DFT results

Formula & Symmetry & Functional & P–neighbour distance averaged over the 5 closest atoms [Å] & As–neighbour distance averaged over the 5 closest atoms [Å] \\
\hline
AsCo₂Cu₂Lu₂P₃ & C2 & DFT-r2SCAN & 2.268 & 2.383 \\
As₃Ca₂Fe₂PRh₂ & C2 & DFT-PBEsol & 2.342 & 2.438 \\
Ca2Rh2Fe2AsP3 & C2 & DFT-PBEsol & 2.330 & 2.418 \\